Simulation summary

A Zn atom (bonded to 5 O; to 4 O without the defect; 2.70 Å from the defect) at interstitial H (charge -1; as a hydroxyl; nearest metals Zn at 2.4 Å, Zn at 2.4 Å, Zn at 2.7 Å, Zn at 2.7 Å and Zn at 3.0 Å) in amorphous indium zinc oxide with an atomic In:Zn ratio of 1:5 was studied in r2SCAN (remark: not checked against measurements; a learned potential made the glass; it may ionize in a larger cell; metals trap two of the electrons, and in HSE06 such forms are almost never as stable as charge +1; includes a lasting rearrangement of the glass; without the cell's charged background, about 0.2 eV higher per unit of positive charge; with the core hole its sign may differ), where its ΔEB(Zn 1s, initial state) with respect to the pristine-film Zn average equals 0.05 eV and its initial-state Zn 1s core-level binding energy shift relative to the same atom in the defect-free structure equals 0.00 eV.

Within r2SCAN, a Zn atom (bonded to 4 O; 2.58 Å from the defect) at interstitial H (charge +1; as a hydroxyl; nearest metals Zn at 2.4 Å, Zn at 2.5 Å, Zn at 2.6 Å, Zn at 2.6 Å and Ga at 2.8 Å) in amorphous Ga-Zn oxide (Ga:Zn = 1:5) (remark: not checked against measurements; a learned potential made the glass; without the cell's charged background, about 0.2 eV higher per unit of positive charge; with the core hole its sign may differ) is found to have a ΔEB(Zn 1s, initial state) with respect to the pristine-film Zn average of -0.07 eV and an initial-state Zn 1s core-level binding energy shift relative to the same atom in the defect-free structure of 0.46 eV.